We ran DFT-PBEsol on Bi_{Ti} in K2TiNbO6 [P4mm, tetragonal] (1 in 4) (remark: doubtful) and found that its substitution energy is 5.80 eV. We ran GAM on Cd_{Mg} in Mg2TiSn [P4/mmm, tetragonal] (1 in 16) and found that its density of states within about 0.4 eV of the Fermi level is 0.676 states/eV per atom. When Cs2AgPbBrCl5 [I4, tetragonal] is calculated with hybrid DFT (HSE06), the density of states within about 0.4 eV of the Fermi level is 0.129 states/eV per atom and the energy of mixing from Cs2AgPbCl6 and Cs2AgPbBr6 in the I4/m structure is 2.503 meV/atom. When a neutral Rh vacancy (5-fold site) in SrRh2Sn2 [P4/nmm] (30-atom cell) is calculated with DFT (r2SCAN), the mean outward shift of the defect site's first shell of neighbours is -0.043 Å and the largest shift of a host atom is 0.097 Å. When As_{Ni} in barium nickel trioxide [P63mc, hexagonal] (1 in 6) is calculated with DFT-PBEsol, the substitution energy is -1.48 eV. When Cd5Sn3S8 [Pmm2] is calculated with PET-OMat-S (machine-learned potential), the volume is 22.4 Å³ per atom. When Rb_{Ba} in BaTeSe2 [P4mm, tetragonal] (1 in 8) is calculated with rMS-RPBEl (remark: doubtful: it includes the strain energy of another functional's geometry), the substitution energy is 2.18 eV. We ran DFT (LDA) on As substituting for S in Na2CoS2 [Ibam] (1 in 12) and found that its density of states within about 0.4 eV of the Fermi level is 0.731 states/eV per atom, its spin polarisation near the Fermi level is -17.43 %, its net spin moment of the cell is 10.41 μB and its largest spin moment on one atom is 1.725 μB.